First-principles data

crystal; symmetry; system; theory; remark; γ_surf [J/m²]
tetragonal Al2PAs (100); P-4m2; slab thickness = 9.9 Å; PBE+D3; doubtful: it includes the strain energy of another functional's geometry; 0.97
rhombohedral In2CTe (11-20); R3m; slab thickness = 7.9 Å; PET-OMat-S (machine-learned potential); -; 0.38